Simulation summary

BaMoF5 (barium molybdenum fluoride) (P212121) / r2SCAN+U / CBM effective mass: 4.70 m_e
Cs3TlU2Se6 (cesium thallium uranium selenide) (C2/m) / r2SCAN+rVV10 / CBM effective mass: 40.00 m_e